crystal	symmetry	case	method	remark	pairwise interaction energy ΔE_int (positive = repulsive) [eV]
Sr4Pt2Cu6PbAs7	Cm	far pair	HSE06	doubtful: it includes the strain energy of another functional's geometry	0.041
Mg2Cu4Si2S2SbTe5	P1	widely separated impurity pair	HSE06	doubtful: it includes the strain energy of another functional's geometry	-0.138
Be13AsTe12	P-1	middle pair	LDA	doubtful: it includes the strain energy of another functional's geometry	-0.004
Au8CdCu5Zn2	Cm	close pair	SOGGA11	doubtful: it includes the strain energy of another functional's geometry	-0.154
Li12Cu3Se2Br13	Cm	widely separated impurity pair	r2SCAN	doubtful: the reference from which the result counts may be unsound	1.968
Mg7AgSi4	Cm	widely separated impurity pair	r2SCAN+rVV10	doubtful: it includes the strain energy of another functional's geometry	0.046
Sr4Sn2PO7	Cm	middle dopant pair	SevenNet-0 (machine-learned potential)	-	-2.587
Sn3Ge6Si14P	P1	close pair	GFN1-xTB (tight binding)	-	1.831
Ta5MoIr6	Cm	middle dopant pair	r2SCAN	doubtful: the reference from which the result counts may be unsound	0.067
Ca2Au4SO7	P1	middle pair	r2SCAN	-	-0.123
Cd4Zn3SeS6	C2	widely separated impurity pair	optB88-vdW	doubtful: it includes the strain energy of another functional's geometry	-0.019
Pd2Au16In9	I4mm	short dopant–dopant distance	HSE06	doubtful: it includes the strain energy of another functional's geometry	-0.041
Ru2Al11Pb	P1	middle pair	HSE06	doubtful: it includes the strain energy of another functional's geometry	-0.162
Cd3Zn13Au2Se12Te6	P1	close pair	N12	doubtful: it includes the strain energy of another functional's geometry	-0.649
ZrW6B7	P-1	short dopant–dopant distance	PBEsol	doubtful	0.101
Hf2Pd2Te7Cl	P-3m1	middle dopant pair	optB88-vdW	doubtful: it includes the strain energy of another functional's geometry	0.937
Mg5PbNb2Ir8	Fmm2	short dopant–dopant distance	HSE06	doubtful: it includes the strain energy of another functional's geometry	1.034
Sc4ZnPt7	C2	far pair	HSE06	doubtful: it includes the strain energy of another functional's geometry	0.330
Sr2NiPt5Ga8	I4/mmm	short dopant–dopant distance	r2SCAN+rVV10	-	0.224
Na2ZrGe2SO6	P-1	middle dopant pair	PBEsol	-	-0.580
W3AgRh8	P1	short dopant–dopant distance	HSE06	doubtful: it includes the strain energy of another functional's geometry	-0.123
In8MgSe7	Cm	short dopant–dopant distance	rVV10	doubtful	-0.896
Sr6Cd4GeP7	Cm	widely separated impurity pair	PET-OMat-S (machine-learned potential)	-	0.366
Co9PdB4P2	C2/m	far pair	r2SCAN+rVV10	doubtful: it includes the strain energy of another functional's geometry	-0.235
In3Ga6As8Te	Cm	short dopant–dopant distance	HSE06	doubtful: it includes the strain energy of another functional's geometry	0.196
Ru4Al7Sb	P1	middle dopant pair	GAM	doubtful: it includes the strain energy of another functional's geometry	-0.461
Rb5SrK2Zn4Ge4	P1	short dopant–dopant distance	PBEsol+D3(BJ)	doubtful: it includes the strain energy of another functional's geometry	-0.186
Hf3Zr9Mo3C13F2	P1	close pair	r2SCAN+SOC	doubtful: it includes the strain energy of another functional's geometry	1.538
ordered Mg1.75Cd0.25GeO4	P2/m	widely separated impurity pair	PBE0+SOC	doubtful: it includes the strain energy of another functional's geometry	0.052
Sb12P2Se14Te7	R3	widely separated impurity pair	rVV10	-	0.174
WAu9Sn2	P1	short dopant–dopant distance	r2SCAN	doubtful: the reference from which the result counts may be unsound	-1.363
Sc10TaGe5	Amm2	middle dopant pair	mBEEF	doubtful: it includes the strain energy of another functional's geometry	0.186